PET-OMAD-S (machine-learned potential) predicts that stannite CuZn$_2$InS$_4$ has a formation energy of -0.67 eV per atom.